orthorhombic Sc2ZrRu (Imm2) by DFT-r2SCAN => unscreened plasma energy of free electrons 3.51 eV, least unscreened plasma energy over polarisations 3.25 eV, lowest plasmon 8.99 eV, sunlight absorbed by an opaque piece 45 %, daylight through a 10 nm film 23 %, width of hyperbolic range 0.00 eV
orthorhombic MgInGa (Amm2) by DFT-r2SCAN => unscreened plasma energy of free electrons 8.72 eV, least unscreened plasma energy over polarisations 8.50 eV, lowest plasmon 12.25 eV, plasmonic quality −ε1/ε2 at 633 nm 1.9, sunlight absorbed by an opaque piece 13 %, daylight through a 10 nm film 14 %
tetragonal Sr2RhAg (P4/mmm) by DFT-r2SCAN => unscreened plasma energy of free electrons 3.49 eV, least unscreened plasma energy over polarisations 3.41 eV, lowest plasmon 8.43 eV, plasmonic quality −ε1/ε2 at 633 nm 0.46, sunlight absorbed by an opaque piece 38 %, daylight through a 10 nm film 34 %
Y2Au6Al (P-3m1) by DFT-r2SCAN => unscreened plasma energy of free electrons 5.01 eV, least unscreened plasma energy over polarisations 4.88 eV, lowest plasmon 11.34 eV, plasmonic quality −ε1/ε2 at 633 nm 1.3, sunlight absorbed by an opaque piece 27 %, daylight through a 10 nm film 34 %
cubic MgNiIrIn (F-43m) by DFT-r2SCAN => unscreened plasma energy of free electrons 4.35 eV, lowest plasmon 14.40 eV, plasmonic quality −ε1/ε2 at 633 nm 0.39, sunlight absorbed by an opaque piece 37 %, daylight through a 10 nm film 31 %, mean interband ε2 from 800 to 2500 nm 40
tetragonal Sr2Ni3CuAs4 (P-4m2) by DFT-r2SCAN => unscreened plasma energy of free electrons 3.90 eV, least unscreened plasma energy over polarisations 3.02 eV, lowest plasmon 15.42 eV, plasmonic quality −ε1/ε2 at 633 nm 0.72, sunlight absorbed by an opaque piece 44 %, daylight through a 10 nm film 60 %
rhombohedral LaY2Cu2Ga2 (R-3m) by DFT-r2SCAN => unscreened plasma energy of free electrons 2.20 eV, least unscreened plasma energy over polarisations 2.08 eV, lowest plasmon 12.60 eV, sunlight absorbed by an opaque piece 48 %, daylight through a 10 nm film 29 %, width of hyperbolic range 0.00 eV
tetragonal ScZr2AgN (P4/mmm) by DFT-r2SCAN => unscreened plasma energy of free electrons 3.40 eV, least unscreened plasma energy over polarisations 2.68 eV, lowest plasmon 13.03 eV, sunlight absorbed by an opaque piece 50 %, daylight through a 10 nm film 24 %, width of hyperbolic range 0.00 eV